{"formula": "C14H12N2O3", "sg": "Cc", "xc": "HSE06", "calculated band gap Eg [eV]": 2.69}
{"formula": "monoclinic K₂HgSnS₄", "sg": "C2, no. 5", "xc": "HSE06", "calculated band gap Eg [eV]": 2.75}
{"formula": "monoclinic NaYSiS₄", "sg": "P2₁, no. 4", "xc": "r2SCAN", "calculated band gap Eg [eV]": 3.13}
{"formula": "LaBiSe3", "sg": "Pnma", "xc": "r2SCAN+rVV10", "calculated band gap Eg [eV]": 1.43}
{"formula": "YPuI6", "sg": "C2", "xc": "HSE06", "calculated band gap Eg [eV]": 2.69}
{"formula": "orthorhombic TiTa₂Mo", "sg": "Immm, no. 71", "xc": "r2SCAN", "calculated band gap Eg [eV]": 0.00}
{"formula": "monoclinic Pd₅Au₅In₂", "sg": "C2/m, no. 12", "xc": "r2SCAN", "calculated band gap Eg [eV]": 0.00}
{"formula": "monoclinic MnSbPoO₆", "sg": "Cc, no. 9", "xc": "HSE06", "calculated band gap Eg [eV]": 2.56}